lead bromide PbBr2, free-standing 2D crystal, +4.8% biaxial strain in its plane by DFT (PBEsol) => energy relative to the unstrained structure 13.94 meV/atom, mean normal membrane stress (tension positive) 0.818 N/m
tetragonal ordered CdS0.5Se0.5 [P4/mmm, #123], -0.8% uniaxial strain along [001] by PBEsol+D3 => energy relative to the unstrained structure 0.550 meV/atom, uniaxial tensile stress (negative in compression) -1.098 GPa
trigonal hafnium tin sulfide Hf3SnS8 [P-3m1, #164], +3% biaxial strain in the (0001) plane, other dimensions held by SevenNet-l3i5+D3(BJ) (machine-learned potential) => energy relative to the unstrained structure 19.70 meV/atom, avg. in-plane stress (+ = tension) 4.522 GPa
rhombohedral Na2HCl [R-3m, #166], +1% biaxial strain in the (0001) plane by PET-MAD-S 1.6 (machine-learned potential) => energy relative to the unstrained structure 0.604 meV/atom, avg. in-plane stress (+ = tension) 0.511 GPa